Crystal & System & Functional & Remark & ΔE_seg of the lowest-energy segregation site vs. the most stable bulk Cu site (negative = favourable) [eV] \\
\hline
Sc at the symmetric Σ11 (113)[1-10] tilt GB in face-centered cubic Cu & areal solute density 1.18 atoms/nm² & r2SCAN & this method missed its lab check & -0.36 \\